First-principles data

When Si substituting for Ga (site 3 of 6) in monoclinic Ga6PAs5 [Pm] (1 out of 12) is calculated with SG4 (remark: doubtful), the substitution energy is 1.17 eV.

We ran PET-OMAD-S (machine-learned potential) on the (110) surface of Ta4Ru3Al [P4/mmm] (10.6 Å film) and found that its surface energy is 2.36 J/m².

We ran DFT-PBEsol on a neutral vacancy on the P sublattice in tetragonal BaFeP [P4/nmm] (supercell size: 24 atoms, reference: pure elements) and found that its defect formation energy is 5.11 eV.

We ran DFT-r2SCAN on a (11-20) slab of rhombohedral LiAuH2 [R-3m] (14.1 Å thin film) and found that its ionization potential is 4.90 eV.

When W substituting for Ga in CsCl-type CoGa (1 out of 16) is calculated with PET-OMat-S (machine-learned potential), the substitution energy is 0.96 eV.

When a neutral vacancy on the In sublattice in tetragonal MgCuIn4 [I4/mcm] (supercell size: 24 atoms, reference: pure elements) is calculated with DFT-HSE06 (remark: doubtful: it includes the strain energy of another functional's geometry), the defect formation energy is 0.65 eV.

We ran DFT-PBEsol on orthorhombic Cu2SiS3 [Cmc2_1] and found that its theoretical widest gap near the Fermi level is 1.205 eV and its theoretical gap between filled and empty levels is 1.205 eV. Measurements on Cu2SiS3 (phase not stated) find a band gap of 2.56 eV.

We ran optB86b-vdW on a (11-20) slab of Mg2PbS3 (~8 Å thick, indexed on the ordered crystal's axes, outermost Pb replaced by Zn) and found that its theoretical band gap is 1.42 eV.

We ran DFT-HSE06 on Si substituting for P in NiAs-type AlP (Si doping level: 6.25%) and found that its density of states within about 0.4 eV of the Fermi level is 0.140 states/eV per atom.

When a neutral Sc-on-La antisite defect in cubic LaScAgGa [F-43m] (supercell size: 32 atoms, reference: pure elements) is calculated with BLYP (remark: doubtful: it includes the strain energy of another functional's geometry), the defect formation energy is -0.49 eV.

When a neutral Pt-on-Cu antisite defect in tetragonal PtAgCuAl9 [P4mm] (supercell size: 48 atoms, reference: pure elements) is calculated with DFT-HSE06 (remark: doubtful: it includes the strain energy of another functional's geometry), the defect formation energy is -2.13 eV.

When orthorhombic CaMnFeC2 [Fdd2] is calculated with TM, the net moment is 0.14 μB per atom.